DFT results

Within HSE06, an O vacancy with Mg in place of Hf beside it near the interface of amorphous HfO2 on amorphous SiO2 (0.3 Å into the amorphous HfO2 from interface 1) (remark: one site in one model) is found to have a net spin moment (charge state 0) of 0.00 μB. Within HSE06, an O vacancy with added H near the interface of SiO2 on the polar faces of 4H-SiC (2.6 Å into a-SiO2 from interface 1, SiO2/4H-SiC(0001) (Si face)) (remark: one site in one model; the passivant doesn't stay bonded at the defect) is found to have a net spin moment (charge state +1) of 0.00 μB, a length of the H atom's shortest bond, to Si (charge state +1) of 1.479 Å and an intrinsic atomic orbital (IAO) charge of the H atom (charge state +1) of -0.14 e. Within HSE06, near-interfacial V_O (F added) in Si4O5N2/Si(001) (at a depth of 0.6 Å in the Si from interface 2) (remark: one site in one model) is found to have a net spin moment (charge state 0) of 1 μB, a length of the F atom's shortest bond, to Si (charge state 0) of 1.587 Å, an intrinsic atomic orbital (IAO) charge of the F atom (charge state 0) of -0.53 e and a largest Hirshfeld spin of one atom, on Si (charge state 0) of 0.49 μB. a Si vacancy with 2 added H atoms near the HfO2/Si(001) interface (3.1 Å into the silicon from its upper (001) interface with HfO2 (interface 1)) was studied in HSE06 (remark: one site in one model; the passivant doesn't stay bonded at the defect; its rebonding leaves an atom further out short of a bond; its depth differs with its charge), where its net spin moment (charge state +4) equals 0.00 μB.